Computed values

| formula | space group | case | functional | remark | result |
|---|---|---|---|---|---|
| stillwellite-type BaBAsO$_{5}$ | - | temp. 300 K | r²SCAN | - | lattice thermal conductivity (κ$_{l}$) along [100] 1.1 W m⁻¹ K⁻¹; lattice contribution to the b-axis thermal conductivity 1.1 W m⁻¹ K⁻¹; lattice thermal conductivity along the c axis 3.7 W m⁻¹ K⁻¹ |
| Zr$_{2}$ON$_{2}$ | P1, No. 1 | N$_{O}$, under growth conditions most conducive to the defect, on the 1a site at (0.29, 0.3, 0.82) | r2SCAN with HSE06 band edges | further charges may be stable | formation energy with the Fermi level at midgap 0.72 eV |
| Y$_{3}$Al$_{5}$O$_{12}$(110) (Ia-3d)/ZnSe$_{2}$(110) (Pa-3) interface | - | - | r2SCAN+rVV10 | - | work of separation (WoS) 1.09 J/m²; interface dipole Δ -1.29 eV |
| gamma-GeSe | - | - | r2SCAN + SOC | The undoped crystal's own electrons and holes change the coefficient by 10 μV/K or more up to 10¹⁹ per cm³ at 300 K, up to 10²⁰ at 600 K and up to 10²⁰ at 900 K, and the second set's often at heavier doping and lower temperature too. Those values, of which some even have their sign reversed, hang on the gap, and on giving electrons and holes the same relaxation time. r2SCAN usually makes a gap too narrow. HSE06 gives these bands a gap of 0.21 eV | intrinsic Seebeck coefficient at 300 K with DOS scattering 47 μV K⁻¹ |
| Bi7Nb3O18 | P1 | W on Nb's site, site 1a at 0.83 0.64 0.79, in the growth that favours it most | r2SCAN with HSE06 band edges | further charges may be stable | E$_{form}$ at the VBM (q = +1) -1.86 eV |
| TiIrSe$_{4}$ | C2/m, No. 12 | - | r2SCAN+rVV10 | - | iridium electric field gradient (V$_{zz}$) 14.6 ×10²¹ V/m²; η of the EFG at Ir 0.08 |
| Ag(001)/KBr(001) interface | - | - | r2SCAN+rVV10 | - | separation between the metal and substrate slabs 3.04 angstrom |
| TaNiTe$_{5}$ | Cmcm, No. 63 | electrons as charge carriers | r2SCAN + SOC | The undoped crystal's own electrons and holes change the coefficient by 10 μV/K or more up to 10²⁰ per cm³ at 300 K, up to 10²⁰ at 600 K and up to 10²¹ at 900 K, and the second set's often at heavier doping and lower temperature too. Those values hang on the overlap, and on giving electrons and holes the same relaxation time. r2SCAN can close a real gap. HSE06 gives these bands no gap | maximum S²σ/τ at 300 K 0.061 ×10¹⁰ W/(m K² s) |
| Hg$_{3}$HfTe$_{2}$F$_{6}$ | P-3m1, No. 164 | - | r2SCAN+rVV10 | - | mercury electric field gradient (V$_{zz}$) -63.7 ×10²¹ V/m²; η of the EFG at Hg 0.25; magnitude of C$_{Q}$(Hg) 597 MHz; highest NQR transition frequency for Hg 301 MHz; hafnium electric field gradient (V$_{zz}$) 8.64 ×10²¹ V/m² |
| Rb$_{2}$BiF$_{6}$ | P2$_{1}$/c, No. 14 | - | r²SCAN | - | formation enthalpy -2.61 eV per atom |
| HfV$_{2}$O$_{7}$ | Pa-3, No. 205 | vanadium-on-Hf antisite, growth conditions giving the lowest defect formation energy | r2SCAN with HSE06 band edges | - | formation energy with the Fermi level at midgap 0.03 eV |
| Sr$_{4}$Hf$_{3}$SnO$_{12}$ | P-1, No. 2 | Sb$_{Sn}$, growth conditions giving the lowest defect formation energy | r2SCAN with HSE06 band edges | - | formation energy with the Fermi level at midgap -0.20 eV |
| V$_{4}$Cr$_{3}$Fe | P4/mmm, No. 123 | - | r2SCAN + SOC | - | MAE per unit volume 0.061 MJ/m³; MCA energy 0.0048 meV per magnetic atom |
| Y3PtAu2 | P4/mmm | 197Au Mössbauer spectrum | r²SCAN | - | gold quadrupole splitting Δ 0.05 mm/s |
| SrInAsO | P63mc | - | r2SCAN + SOC | - | intrinsic Seebeck coefficient at 600 K with DOS scattering -1051 μV K⁻¹ |
| SrFeZnP | P4/nmm, No. 129 | - | r2SCAN + SOC | - | μ$_{orb}$ of Fe (spins ∥ [1 −1 0]) 0.057 μ_B; local orbital moment on Fe for spin quantisation along the c axis 0.050 μ_B |
| Bi$_{6}$GeTe$_{10}$ | R-3m, No. 166 | - | r2SCAN+rVV10 | - | largest gap in the vibrational density of states (VDOS) 0 cm^-1 |
| baddeleyite-type HfO$_{2}$ | - | O$_{i}$ | r2SCAN with HSE06 band edges | - | double donor level (+2/+1) above E$_{v}$ 0.69 eV |
| BaB$_{2}$S$_{3}$O$_{13}$ | Pnma, No. 62 | temp. 300 K | r²SCAN | - | median mean free path (MFP) of heat-conducting phonons 9.5 nm; median relaxation time of heat-carrying phonons 4.2 ps |
| Hf$_{3}$Ni$_{20}$B$_{6}$ | Fm-3m, No. 225 | - | r²SCAN | - | lowest plasmon frequency 20.14 eV |
| LaPtAuSn$_{2}$ | P4/nmm, No. 129 | - | r²SCAN | - | gold electric field gradient (V$_{zz}$) -14.9 ×10²¹ V/m²; η of the EFG at Au 0.00; magnitude of C$_{Q}$(Au) 197 MHz; highest NQR transition frequency for Au 98.7 MHz |
| BaLaCr$_{2}$O$_{8}$ | C2, No. 5 | - | r²SCAN | - | spin-wave stiffness constant D 353 meV Å²; exchange stiffness constant 0.64 pJ/m |
| Nb$_{2}$Au | Fmmm, No. 69 | - | r²SCAN | - | η of the EFG at Nb 0.28; gold electric field gradient (V$_{zz}$) -18.7 ×10²¹ V/m²; η of the EFG at Au 0.67 |
| Y$_{3}$AlC$_{3}$ | Pmma, No. 51 | - | r2SCAN + SOC | The undoped crystal's own electrons and holes change the coefficient by 10 μV/K or more up to 10²¹ per cm³ at 300 K, up to 10²¹ at 600 K and up to 10²¹ at 900 K, and the second set's often at heavier doping and lower temperature too. Those values, of which some even have their sign reversed, hang on the overlap, and on giving electrons and holes the same relaxation time. r2SCAN can close a real gap. HSE06 gives these bands no gap | Seebeck coefficient at zero doping and T = 600 K 0 μV K⁻¹ |